Al2 Ga2 N1 P3 (Cm, No. 8) by HSE12s => calculated band gap 1.02 eV
Ag1 Ir1 S4 (P2/m, No. 10) by HSE => calculated band gap 0.56 eV